{"compound": "MnCo4Fe4", "space_group": "I4/mmm", "method": "PBEsol+DMFT", "largest paramagnetic-state d-shell local moment at long times [Bohr magnetons]": 0.768, "maximum instantaneous local moment of a d shell [Bohr magnetons]": 2.195, "m*/m_band": 1.906}